First-principles data

crystal & space group & system & theory & remark & result \\
\hline
TaMnIrPt & Pmmm & - & r2SCAN + spin-orbit coupling & - & magnetic anisotropy constant K 0.82 MJ/m³; magnetic anisotropy energy (MAE) 0.31 meV per magnetic atom; anisotropy field 3.7 T; κ (magnetic hardness) 1.81; theoretical (BH)_max 63 kJ/m³ \\
intermetallic YZr$_2$Co$_9$ & R3m, No. 160 & - & r2SCAN + spin-orbit coupling & - & magnetic anisotropy energy (MAE) 0.17 meV per magnetic atom \\
iron silver antimonide (FeAgSb$_6$) & C2/m, No. 12 & - & r2SCAN & - & magnetic ordering (Curie) temperature 50 K; mean-field ordering temperature 64 K; Curie–Weiss temperature 64 K; magnon energy bandwidth 74 meV \\
Ag$_3$MnBr$_2$Cl$_6$ & P$\bar{1}$, No. 2 & - & r2SCAN+U+rVV10 & - & energy above the ground-state hull 42 meV per atom; electronic DOS g(E$_F$) 0.35 per eV per atom; Sommerfeld parameter γ from the bare DOS at E$_F$ 9.8 mJ/(mol K²); D$_{calc}$ 4.39 g/cm^3 \\
ScAs$_3$S$_6$ & P2$_1$/m, No. 11 & - & r2SCAN + spin-orbit coupling & The undoped crystal's own electrons and holes change the coefficient by 10 μV/K or more up to 10¹⁸ per cm³ at 600 K and up to 10¹⁹ at 900 K, and the second set's often at heavier doping and lower temperature too. Those values, of which some even have their sign reversed, hang on the gap, and on giving electrons and holes the same relaxation time. r2SCAN usually makes a gap too narrow. HSE06 gives these bands a gap of 1.25 eV & Seebeck coefficient α without doping (third most conductive axis, T = 600 K) 27 μV K⁻¹ \\
intermetallic Ti$_2$MnGa & P4/mmm, No. 123 & - & r2SCAN + spin-orbit coupling & - & m$_L$(Ti) with spins along the c direction -0.014 μB; m$_L$(Mn) with spins along the c direction 0.009 μB; orbital contribution to the Ti magnetic moment with spins oriented along the a axis -0.012 μB; orbital contribution to the Mn magnetic moment with spins oriented along the a axis 0.009 μB \\
intermetallic MnFe & P4/mmm, No. 123 & - & r2SCAN + spin-orbit coupling & - & magnetic anisotropy constant K 0.67 MJ/m³; magnetic anisotropy energy (MAE) 0.053 meV per magnetic atom; anisotropy field 1.5 T; κ (magnetic hardness) 0.80; theoretical (BH)_max 263 kJ/m³ \\
half-Heusler MgNiBi & F-43m & neutral Bi vacancy, Bi-rich & r2SCAN & ends as Ni on Bi's site beside a vacancy of Ni & formation energy E$_f$ 2.32 eV \\